First-principles data

With HSE06, we obtain for NaGdI₄ (No. 10) a largest atomic moment of 7.02 μB, a magnetisation of 0.00 T and a lead of parallel spins over the best other order of 0.0 meV per magnetic atom.